Computed values

1. monoclinic Ti₃SnO₈ (space group C2/m, #12): PET-OMat-S (machine-learned potential) volume 11.2 Å³/atom
2. Ga3AlN2As2 (space group Cmm2), -1% biaxial strain in the (001) plane: PBEsol volume 16.1 Å³/atom
3. rhombohedral VNbCSi (space group R3m, #160): PBEsol density of states within about 0.2 eV of the Fermi level 0.891 states/eV per atom, mean Fermi velocity 3.524 10⁵ m/s
4. monoclinic MoRuN₂ (space group C2/c, #15): PBE (remark: doubtful: the cells may differ in a second way, such as a distortion that only some of them made, so their differences needn't come from the stated change) density 9.422 g/cm³, mean distance to the nearest neighbour 2.158 Å, lattice constant a 5.664 Å, lattice constant b 9.833 Å, lattice constant c 5.698 Å